First-principles data

When the aqueous cleavage of the Si-O bond of SiH2(SiH3)-OH (a cluster model of silicon) by water (helped by H3PO4) (with 3 extra explicit water molecules and 1 M etchant, via an associative route) is calculated with ωB97M-V/SMD//B3LYP-D4 (remark: this method missed its lab check), the maximum Gibbs energy rise from the reactants or any minimum to a later transition state at 25 °C is 62.5 kJ/mol, the log10 of the Eyring rate constant per bond (s⁻¹) at 25 °C and 1 M etchant is 1.8 and the log10 k_Eyring (second order, per bond, k in L mol⁻¹ s⁻¹, dilute limit, 25 °C) is 1.8.

When the splitting of surface-bound BF into adsorbed boron and fluorine atoms on Ir(100) is calculated with optB88-vdW//rev-vdW-DF2 (remark: the same calculation in rev-vdW-DF2 missed its lab check), the forward barrier Ea,fwd, referenced to the adsorbed reactant is 1.96 eV.

We ran rev-vdW-DF2//r2SCAN+rVV10 on the reaction O-SnMe(NMe2)2* + H2O → O-SnMe(NMe2)(OH)* + HNMe2 (co-reactant's ligand exchange; following O-H* + SnMe(NMe2)3 → O-SnMe(NMe2)2* + HNMe2; the grafted Sn is bonded to one O of the surface) on hydroxylated bixbyite In2O3(111) surface with a bridging OH density of 3.4 nm⁻² (A = 1.78 nm² per surface cell) (remark: not checked against measurements) and found that its adsorption energy prior to reaction, negative for binding is -0.73 eV, its E_rxn (separated products vs. separated reactants) is -0.30 eV, its energy of the adsorbed products relative to the separated reactants, before desorption is -0.68 eV and its energy required to desorb the gaseous product is 0.38 eV.

We ran r²SCAN on vacancy-mediated migration of Fe in VN (vanadium nitride) (P-6m2) (replacing nitrogen, with a nitrogen-site vacancy as its partner) (remark: not checked against measurements; an upper bound; activation energies built on it missed their lab check) and found that its in-plane migration barrier, (001) plane is 3.57 eV, its upper limit on the migration energy for diffusion in all three dimensions is 4.38 eV and its energy of the highest solute–vacancy exchange transition state above the lowest-energy solute–vacancy pair is 3.16 eV.